Simulation summary

With r²SCAN, we obtain for Hg substituting for Si (Hg(Si)) in alpha-quartz SiO₂ (charge -2, atom: O with 1 Si at 1.57 Å and 1 Hg at 2.13 Å, 2.1 Å from the defect) a QTAIM atomic charge of O in the ground state of -1.40 e and a defect-induced change in the Bader charge on oxygen of 0.22 e.
Calculations on a surface O atom (bonded to H and 3 Hf; 3.2 Å below the adsorbate-free surface's top heavy atom) beside reacted HI (split into I (on Hf) and H (on O)) on am-HfO₂ with a surface OH concentration of 6.7 per nm² (coverage 0.84 × 10¹⁴ cm⁻²) with r2SCAN on r2SCAN+rVV10 geometries (remark: one small patch, and a learned potential made the glass; other products may be lower) yield a Q_Bader of O (ground state) of -1.36 e and a final-state Bader charge of O, including the core-hole charge of -1.03 e.
With r2SCAN on r2SCAN+rVV10 geometries, we obtain for a surface O atom (bonded to Al, and to B of the adsorbate; 0.3 Å above the adsorbate-free surface's top heavy atom) beside the adsorbed product of the step O-H* + BCl3 → O-BCl2* + HCl on hydroxylated α-Al₂O₃(0001) (15.3 bridging OH/nm²) (coverage 0.73 × 10¹⁴ cm⁻²) (remark: the product may have lower forms) a Q_Bader of O (ground state) of -1.59 e and a final-state Bader charge of O, including the core-hole charge of -0.92 e.